First-principles data

CsKSr2Mg8Al6Si2N16 [P2/m], (102) surface / r2SCAN / ionization energy 2.68 eV